DFT results

rhombohedral ZrC [R-3m] by SCAN (remark: doubtful: it includes the strain energy of another functional's geometry) -> E_f 0.1 eV per atom [experiment: ZrC (Fm-3m): formation enthalpy = -44.1 kcal/mol, or -0.956 eV/atom (298 K)]
hexagonal AlTa6SiC4 [P-6m2] by optB88-vdW -> E_f -0.6 eV per atom